DFT results

Compound & Space group & Theory & Result \\
\hline
rhombohedral CaLa2NiPt8 & R-3m, No. 166 & r²SCAN & average Bader charge of Ca 1.48 e; average Bader charge of La 1.57 e; average Bader charge of Ni 0.05 e; average Bader charge of Pt -0.58 e \\
trigonal NaInAl2Br8 & P-3m1, No. 164 & r²SCAN+rVV10 & volume per atom 37 Å^3/atom \\
monoclinic TlIn5Se7 & P2_1/m, No. 11 & r²SCAN+rVV10 & ⟨V_Bader⟩(Tl) 28.3 Å3; ⟨V_Bader⟩(In) 19.0 Å3; ⟨V_Bader⟩(Se) 30.7 Å3 \\
Cr3GeN & P-421m & r²SCAN & total magnetic moment per atom 0.0 μ_B/atom \\
triclinic Ni3Pd2Pt & P-1, No. 2 & r²SCAN & ΔEf 0.0 eV/atom \\
La4Ni2Au5 & P2/m & r²SCAN & unscreened free-carrier plasma energy ħω_p 3.30 eV; minimum principal-axis bare plasma energy ħω_p,min 2.97 eV; lowest plasmon frequency 12.06 eV; Q_LSP (−ε′/ε″) at 633 nm 0.14; solar absorptance at zero transmittance 42 %; visible light transmittance of a 10 nm film 31 % \\
monoclinic Cr4OF11 & C2, No. 5 & r²SCAN+U & electron effective mass along a 14 mₑ; effective electron mass in the b direction 24 mₑ \\
tetragonal HfGaAl2 & I4/mmm, No. 139 & r²SCAN & elastic tensor component C11 204 GPa; elastic tensor component C12 109 GPa; elastic tensor component C13 47.1 GPa; elastic tensor component C33 229 GPa; elastic tensor component C44 95.1 GPa; elastic tensor component C66 141 GPa \\
tetragonal Ta2NiPt & P4mm, No. 99 & r²SCAN & plasma energy ħω_p 4.71 eV; root-mean-square Fermi velocity 5.53 ×10⁵ m/s; electrical resistivity times electron MFP 12.6 ×10⁻¹⁶ Ω m²; minimum plasma frequency 3.65 eV; largest principal plasma frequency 5.16 eV; resistivity scaling figure of merit ρλ for the best axis 10.5 ×10⁻¹⁶ Ω m² \\
orthorhombic cobaltic oxide (Co2O3) & Pbcn, No. 60 & r²SCAN+U & ΔEf -1.1 eV/atom \\
LaMg8Sb6 & R-3 & r²SCAN+rVV10 & R at λ = 450 nm 48 %; R at λ = 550 nm 40 %; R at λ = 633 nm 35 %; R at λ = 650 nm 34 % \\
monoclinic Ca2HfTiO6 & P2_1/c, No. 14 & r²SCAN & elastic tensor component C44 112 GPa; elastic tensor component C55 97.8 GPa; elastic tensor component C66 109 GPa; elastic tensor component C15 2.1 GPa; elastic tensor component C25 5.9 GPa; elastic tensor component C35 -7.1 GPa \\
NaCdVO4 & Cmcm & r²SCAN shifted to the HSE06 gap & direct absorption onset at α = 1 μm⁻¹ 4.85 eV; calculated absorption onset energy minus bandgap 0.49 eV; direct absorption onset at α = 10 μm⁻¹ 5.15 eV; direct contribution to the absorption coefficient at 589 nm 0.00 per μm; photovoltaic efficiency limit of a 0.5 μm film from direct optical transitions 0.0 % \\
wurtzite-stannite Cu2HgGeS4 & Pmn2_1, No. 31 & r²SCAN & elastic tensor component C44 24.6 GPa; elastic tensor component C55 25.7 GPa; elastic tensor component C66 26.6 GPa \\
monoclinic La6SbAs3P2 & C2/m, No. 12 & r²SCAN+rVV10 & incompressibility 70 GPa \\
monoclinic Pd7Cu2Zn2 & C2/m, No. 12 & r²SCAN & nearest-neighbour Pd–Zn distance 2.52 Å; nearest-neighbour Pd–Cu distance 2.56 Å \\